DFT results

We ran B2GP-PLYP-D3(BJ)//ωB97X-D3(BJ) on the gas-phase dissociation CF3C≡CF → CF3CC + F (parent molecule: tetrafluoropropyne) (remark: not checked against measurements) and found that its BDE(0 K) is 5.70 eV.
We ran PBE0-D3(BJ) on r²SCAN+rVV10 geometries on one Cl2 molecule in amorphous SiO2 (at one cell's bottleneck, in a ring of 8 Si and 8 O atoms, centred 2.08 Å from the nearest atom of the undisturbed glass, closest contact Cl to O 2.78 Å) (remark: not checked against measurements; a learned potential made the glass) and found that its permeation energy barrier ΔE_perm (top of the easiest pathway through the glass, with the free gas as zero) is 1.27 eV and its energy barrier for diffusion along the easiest path through the glass (highest point minus lowest-energy site) is 1.64 eV.
When an O atom (bonded to 2 In and 1 Ga; 2.95 Å from the defect) at an O vacancy (charge +2; the missing O was bonded to 4 In; nearest metals In at 2.0 Å, In at 2.3 Å, In at 2.4 Å, In at 2.4 Å and Ga at 3.3 Å) in amorphous 3:1:2 indium-gallium-zinc oxide is calculated with r2SCAN (remark: such values missed their lab check; a learned potential made the glass; includes a lasting rearrangement of the glass), the C_Q(¹⁷O) is 6.20 MHz and the electric-field-gradient (EFG) asymmetry η is 0.17.
When the gas-phase ion-pair formation e⁻ + GeCpMe3 → GeMe3⁺ + Cp⁻ + e⁻ is calculated with PBE0-D3(BJ)//ωB97X-D3(BJ) (remark: not checked against measurements), the thermodynamic threshold energy at 0 K is 7.23 eV.
We ran ωB97M-V//ωB97X-D3(BJ) on the gas-phase dissociative electron attachment e⁻ + SiMe3(NEtMe) → SiMe3⁻ + NEtMe (remark: not checked against measurements) and found that its thermodynamic threshold energy at 0 K is 3.18 eV.
We ran LAK on r²SCAN geometries on an In atom (neighbours O at 2.01, 2.06, 2.14, 2.26, 2.36 and 2.51 Å; nearest metal Ga at 3.01 Å; 5.23 Å from the defect) at an O vacancy (charge +1; the missing O was bonded to 2 Ga and 1 Zn; nearest metals Ga at 1.8 Å, Ga at 2.0 Å, Zn at 2.5 Å, Zn at 3.1 Å and In at 3.3 Å) in InGaZnO4 (amorphous, quench rate = 270 K/ps) (remark: a learned potential made the glass; this form is never the stable one in HSE06) and found that its integrated s spin density within the atom's PAW sphere is 0.001 electrons, its p-electron spin moment of the atom within its PAW sphere is 0.001 electrons and its local d spin magnetization in the PAW sphere is 0.000 electrons.
We ran PBE0-D3(BJ)//ωB97X-D3(BJ) on the gas-phase dissociative electron attachment e⁻ + Mo(EtCp)2H → Mo(EtCp)H + EtCp⁻ (remark: not checked against measurements; a ground state's spin is unsure) and found that its thermodynamic threshold energy at 0 K is 3.30 eV.
When the reaction Ru(tmm)(CO)3 → Ru(tmm)(CO)2* + CO* (Ru(tmm)(CO)3 = tricarbonyl(trimethylenemethane)ruthenium) at a full inhibitor layer of butylamine (bound by BuNH2 → C4H10N* + ½ H2; 6.1 per nm²) on clean copper (111) surface (A = 1.48 nm² per cell) is calculated with r²SCAN+rVV10 (remark: not checked against measurements; a surface atom is drawn up, over an unknown barrier; from a constrained structure, not a true saddle), the apparent barrier (transition state vs. separated reactants) is 4.58 eV, the barrier height measured from the adsorbed state is 4.89 eV and the change in transition-state energy on inhibition, inhibited minus uninhibited, most favourable site on each surface is 5.33 eV.
We ran HSE06 on substitutional Ni (Ni_{Si}) in diamond cubic Si (charge -1, spin 1/2, about Cs symmetry, nucleus: Ni with 4 Si at 2.23 to 2.27 Å, part of the defect and with the most spin) (remark: not the lowest state that a search found; the ground state is unsure) and found that its site spin magnetisation (Voronoi-cell integration) is 0.581 electrons, its PAW-sphere s spin population of the atom is 0.002 electrons, its atomic p spin population ρp (PAW sphere) is 0.028 electrons and its d-projected spin magnetization within the atom's PAW sphere is 0.467 electrons.
We ran r²SCAN+rVV10 on rescaled rev-vdW-DF2 geometries on substitutional Cl at the Al site 4.1 Å below the Al/Co-terminated CoAl(110) surface (remark: the same calculation in rev-vdW-DF2 missed its lab check on pure metals; the slab may have a lower magnetic state) and found that its substitutional formation energy E_f (μ_Cl from gaseous HCl minus 1/2 H2, μ_Al from bulk solid Al) is 6.15 eV.
We ran rev-vdW-DF2 on the reaction Pt(MeCp)(CH3)3* → Pt(MeCp)(CH2)(CH3)2* + H* on Si-terminated PtSi(011) (axes b < a < c) (remark: this method puts whole depositions too far uphill) and found that its reaction energy with each species adsorbed separately is -1.84 eV.
We ran HSE06 on monoclinic (P21/c) ZrO2 with La on 6.25% of the cation sites and Nb on 6.25% of the cation sites (stress-free, one quasi-random Zr28La2Nb2O64 cell) (remark: not checked against measurements) and found that its theoretical energy band gap (counting any defect levels) is 4.67 eV.
When near-interfacial nitrogen vacancy in the Al2O3/GaN(0001) system (interface 1: Ga-polar GaN(0001) against Al2O3, site 1.5 Å into GaN with 4 Ga neighbours) is calculated with HSE06 (remark: one site in one model; a metastable level; the defect moves or rebonds away from this site; includes a wider rearrangement of the stack; this method missed its lab check; includes rebonding), the vertical charge transition level above the GaN VBM (charge +2 → +1) is 2.83 eV, the relaxation energy after the vertical transition from charge +2 to +1 is 1.91 eV, the vertical charge transition level above the GaN VBM (charge +1 → +2) is -0.31 eV, the relaxation energy after the vertical transition from charge +1 to +2 is 1.23 eV and the ΔQ (+2/+1) is 6.1 amu^½ Å.
We ran r²SCAN+rVV10 on the reaction F* + H* → HF(g) (recombinative desorption) at an atom of a step's edge and the lower terrace's nearest (Si-F and C-H) on otherwise H-covered 4H-SiC(000-1) with bilayer steps (2.62 nm² cell) (remark: the saddle may be that of another motion) and found that its transition-state interatomic distance of the F–H bond made in the reaction is 0.95 Å, its transition-state interatomic distance of the C–H bond broken in the reaction is 3.70 Å, its transition-state interatomic distance of the Si–F bond broken in the reaction is 2.01 Å and its lower bound on ν‡ (imaginary mode, absolute value) is 342 cm-1.
We ran PBEsol ΔSCF on r²SCAN+rVV10 geometries on an F atom (bonded to Mo; F-Mo 1.85 Å) of intact adsorbed MoF6 on clean (0001) face of Al2O3 in the alpha phase (surface coverage 0.73 nm⁻²) (remark: its lab check passed, but had no case like this; partly dissociated, with a bond stretched by over 18%; at best metastable, as a reacted form is lower; a bond of the surface opens; less sure, as electrons probably drifted into a level that the hole pulls down; a charge-transfer final state, so the main line may lie higher) and found that its F 1s BE (vs. E_vac of the adsorbate-free surface, one-point calibration to experiment) is 689.79 eV.
We ran r2SCAN on Sb substituting for Si at the coincidence interface of C54 TiSi2(001) with Ru(0001) (most stable site, one solute atom per 0.79 nm², matched at 1:3 surface cells, rotated by 29.9°, Ru strained by 2% and 1.4%, with a the shortest axis and c the longest) (remark: an idealized interface, with no sites tried inside the Ru) and found that its shortest Sb–Ti interatomic distance involving the solute is 2.63 Å, its shortest Sb–Si interatomic distance involving the solute is 2.69 Å, its net Bader charge of the Sb solute is -0.61 e and its Sb solute Voronoi volume is 15.6 Å^3.
When C15 HfMo2 (Fuchs–Sondheimer p = 0, no grain-boundary scattering, averaged over orientations) is calculated with r²SCAN with spin–orbit coupling + a Boltzmann size-effect model (remark: not checked against measurements; its bulk resistivity comes from a calculation that missed its lab check), the electrical resistivity at T = 295 K for a square cross-section interconnect line with 5 nm width is 35.9 μΩ·cm, the electrical resistivity at T = 295 K for a square cross-section interconnect line with 10 nm width is 23.9 μΩ·cm, the electrical resistivity at T = 295 K for a square cross-section interconnect line with 20 nm width is 17.8 μΩ·cm and the electrical resistivity at T = 295 K for a square cross-section interconnect line with 50 nm width is 14.2 μΩ·cm.
We ran harmonic transition-state theory on rev-vdW-DF2 on the reaction Ru(cyclo[C(CHCH3)CHCHCHCH])(EtCp)* → Ru(EtCp)* + cyclo[C(CHCH3)CHCHCHCH]* on Al-terminated RuAl(100) (remark: this method missed its lab check on barriers) and found that its log10 of the site-normalized backward rate constant in s⁻¹ at unit coverages, 300 °C is 1.0.
When the gas-phase DEA channel Rh(NH3) + e⁻ → Rh⁻ + NH3 is calculated with ωB97M-V//ωB97X-D3(BJ) (remark: not checked against measurements; an atom's spin-orbit lowering may be too small), the thermodynamic threshold energy at 0 K is 0.04 eV.
We ran r2SCAN on interstitial O in amorphous In-Zn oxide (In:Zn = 1:2) (charge 0, as a peroxide ion, with O bonded to Zn at 1.95 Å, Zn at 2.30 Å, In at 2.31 Å, and O bonded to Zn at 1.93 Å, Zn at 2.11 Å, Zn at 2.41 Å) (remark: a learned potential made the glass) and found that its length of the O-O bond is 1.507 Å, its maximum harmonic wavenumber ν̃_max of the defect atoms, host held fixed is 819 cm-1 and its ⟨q_Bader⟩ of those O atoms is -0.70 e.
We ran rev-vdW-DF2 with HSE06 band edges on C at an interstitial site (C_{i}) in α-TeO2 (chemical potentials referenced to the elemental phases) (remark: a lower state may be missing; not checked against measurements) and found that its ΔHf (EF = E_VBM + Eg/2) is 1.65 eV and its q minimizing the formation energy E_f(q) at EF = Eg/2 above the VBM is 2 e.
When an In atom (bonded to 5 O and 1 H; to 6 O without the defect; 2.20 Å from the defect) at an O vacancy holding two H (charge +2; as one H on metal and a hydroxyl; the missing O was bonded to 1 In and 2 Ga; nearest metals Ga at 1.7 Å, Ga at 2.2 Å, In at 2.4 Å, In at 3.2 Å and Ga at 3.4 Å) in amorphous In-Ga oxide (In:Ga = 3:1) is calculated with LAK on r²SCAN geometries (remark: such values missed their lab check, which had only other elements; a learned potential made the glass; includes a lasting rearrangement of the glass), the ¹¹⁵In NMR quadrupolar coupling parameter C_Q is 249 MHz.
We ran HSE06 on r²SCAN+rVV10 geometries on rock salt ZnO with Mg on 25% of the cation sites (stress-free, one quasi-random Zn36Mg12O48 cell) (remark: not checked against measurements) and found that its valence band offset relative to the wurtzite phase (anion-aligned) is 0.26 eV and its conduction band minimum relative to that of the wurtzite phase, anion-aligned is 0.51 eV.
When the gas-phase dissociation MoF2Cl3 → MoFCl3 + F is calculated with ωB97M-V//ωB97X-D3(BJ) (remark: not checked against measurements), the BDE(0 K) is 3.41 eV.